Calculated properties

| crystal | symmetry | case | method | remark | result | experimental value |
|---|---|---|---|---|---|---|
| LuMgPd2 | P63/mmc | - | r2SCAN, from the optical spectrum | - | plasma frequency of the conduction electrons 4.89 eV | - |
| LiSnN | P63mc | - | r2SCAN, of the electrons alone, at long wavelengths | - | birefringence 0.667; optical index n 2.924 | - |
| Ba2PdTiO6 | P3m1 | - | hybrid DFT (HSE06) | - | net spin moment 0.0 Bohr magnetons per atom | - |
| Na2PdF4 | P21/c | - | r2SCAN+rVV10 | without LO-TO splitting | highest optical phonon frequency at Γ 526 cm⁻¹ | - |
| RbKAsP2 | Fmmm | - | r2SCAN+rVV10 | - | theoretical E_P at the smallest direct gap 0.04 eV | - |
| AlPS4 | P-42c | - | DFT (r2SCAN) | - | high-frequency relative permittivity 3.83; frequency of the lowest Γ-point optical mode 52 cm⁻¹; highest optical phonon frequency for q → 0 including the nonanalytic term 599 cm⁻¹; average frequency ω_avg of the polar lattice vibrations 310 cm⁻¹ | - |
| ordered Hf0.5Ti0.5Mo | Fm-3m | - | DFT (r2SCAN) | - | theoretical density 10.28 g/cm³; cohesive energy per atom 5.53 eV/atom; total density of states (TDOS) at E_F 1.547 per eV per atom | - |
| AuBS2 | P42/m | temperature: 300 | Boltzmann equation in PET-MAD, on a structure that the potential relaxed and DFT didn't | - | coherence fraction κ_C/κ_L at 300 K (MLIP, BTE) 1 %; fraction of the scattering of heat-carrying phonons arising from four-phonon (4ph) processes at 300 K in a Boltzmann transport calculation with a machine learning interatomic potential (MLIP) 9 %; κ-weighted median phonon MFP (MLIP, BTE, 300 K) 45.2 nm | - |
| PbAcSnF7 | R3m | - | r2SCAN+rVV10 | - | ΔH_f -3.3 eV/atom | - |
| K2VO2F3 | Pnma | - | hybrid DFT (HSE06) | - | theoretical min. direct gap 4.79 eV | - |
| LiSn3Se4 | Pm-3m | - | linear response in PBEsol | - | λ 0.79 | - |
| Tl2TiO3 | Pnma | - | r2SCAN+rVV10 | - | volume per atom 18 Å3/atom | - |
| LiGeAs | R3m | - | HSE06+D3 | - | volume per atom 19 Å3/atom | - |
| LiAl | Pm-3m | - | DFT-PBEsol | - | theoretical density 1.86 g/cm³; total density of states (TDOS) at E_F 0.24 per eV per atom | LiAl (δ, cubic, Fd-3m): density = 1.725 g/cm³ |
| Rb2AlH5 | P4/mmm | - | at 0 K, the Pockels tensor | - | largest clamped electro-optic coefficient 0.00 pm/V; n³r^S/ε in the optimum orientation (ε ∥ applied field) 0.00 pm/V; maximum clamped electro-optic figure of merit n³r 0.00 pm/V | - |
| CsBr2F | P4/mmm | - | r2SCAN+rVV10 | - | modulus of rigidity 7 GPa; Young's modulus 18.9 GPa | - |